Computed values

vdW-DF-C09 run on Li3Mg3Ag2 (space group Amm2), Au substituting for Mg (site 1 of 2), 8.33% Au finished: DOS near EF (about ±0.4 eV) = 0.349 states/eV per atom
HSE06@PBE run on (100) ferroelectric orthorhombic hafnium dioxide surface, 10.5-Å-thick slab finished: valence band maximum below the vacuum level = 8.29 eV
DFT-PBEsol run on LiF (space group Fm-3m), (110) surface, 9.9 Å film finished: average nearest-neighbor distance ⟨dNN⟩ = 1.936 angstrom, separation of the film's two opposite outermost atomic planes = 8.425 angstrom, minimum distance between any two atoms = 1.875 angstrom
DFT-PBE run on Pd1 Pt1 Se2 Te2 (space group No. 6) finished: DOS near EF (about ±0.4 eV) = 0.379 states/eV per atom